Computed values

- TaPd (space group P4/nmm), -1% uniaxial strain along [100]: PBEsol N(E) within ~0.2 eV of EF 0.552 states/eV per atom, avg. Fermi velocity vF 4.467 10⁵ m/s, E_strained − E_unstrained 0.618 meV/atom, axial stress under uniaxial loading (tensile positive) -1.068 GPa
- In3Ni5 (space group Cmmm), ε_biax = -0.8% in the (010) plane: HSEsol (remark: doubtful: the k-mesh, or the interpolation on it, may be too coarse) N(E) within ~0.2 eV of EF 0.414 states/eV per atom
- Zn4Cu3Mn (space group P4/mmm), ε_biax = +1.5% in the (100) plane: WC N(E) within ~0.2 eV of EF 0.346 states/eV per atom, spin polarization near the Fermi level -18.12 %, largest local spin magnetic moment μ_spin 2.617 μ_B
- TlGeTe3 (space group P21/m), P = 2 GPa: r²SCAN (remark: doubtful: the cells may differ in a second way, such as a distortion that only some of them made, so their differences needn't come from the stated change) N(E) within ~0.2 eV of EF 0.354 states/eV per atom
- In2Ga2Co3 (space group R-3m): PBEsol N(E) within ~0.2 eV of EF 0.849 states/eV per atom
- WYF6 (space group Fm-3m), ε_biax = +1% in the (001) plane: SCAN+rVV10 N(E) within ~0.2 eV of EF 1.727 states/eV per atom
- Au2PtSc (space group P4/mmm), same cell size and shape as ScPtPd2: PBEsol N(E) within ~0.2 eV of EF 0.833 states/eV per atom, avg. Fermi velocity vF 2.801 10⁵ m/s
- Pd5YSe (space group P4/mmm), -1.5% [001] uniaxial strain: HSE06 N(E) within ~0.2 eV of EF 0.315 states/eV per atom
- Sn2NbS6 (space group C2/m): r2SCAN+rVV10 N(E) within ~0.2 eV of EF 0.202 states/eV per atom
- AgV5C2 (space group Immm): PBEsol N(E) within ~0.2 eV of EF 0.692 states/eV per atom
- CaZnSi (space group P63/mmc), -1.5% biaxial strain in the (0001) plane: HSE06 N(E) within ~0.2 eV of EF 0.130 states/eV per atom
- SnZnH6 (space group R-3): LDA N(E) within ~0.2 eV of EF 0.129 states/eV per atom
- NbTi2SSe5 (space group P3m1): vdW-DF-cx N(E) within ~0.2 eV of EF 0.454 states/eV per atom
- Ga2NiCo2AuFe2 (space group P-4m2): r²SCAN (remark: doubtful: it relaxed to a cell whose proportions differ from the given one's by over 8%) N(E) within ~0.2 eV of EF 0.462 states/eV per atom, spin polarization near the Fermi level -37.36 %, Hill shear modulus 60.08 GPa, E_VRH 160.0 GPa, elastic tensor component C11 228.2 GPa, elastic tensor component C12 77.80 GPa
- Ni2CoTiGe2 (space group P4mm): r²SCAN N(E) within ~0.2 eV of EF 0.455 states/eV per atom, spin polarization near the Fermi level -8.81 %, largest local spin magnetic moment μ_spin 1.774 μ_B
- GaMg (space group C2/m): LAK N(E) within ~0.2 eV of EF 0.339 states/eV per atom, avg. Fermi velocity vF 11.58 10⁵ m/s